Computed values

[HSE06] rutile SnO2 [P42/mnm], Ca on Sn's site, charge -1, spin 1/2, about Cs symmetry, nucleus: Sn with 6 O at 1.96 to 2.14 Å, 2.14 Å from the atom with the most spin (remark: the isotropic part lacks core polarization): principal ¹¹⁹Sn hyperfine value (smallest in size) = 102 MHz, principal ¹¹⁹Sn hyperfine value (middle in size) = 109 MHz, principal ¹¹⁹Sn hyperfine value (largest in size) = 123 MHz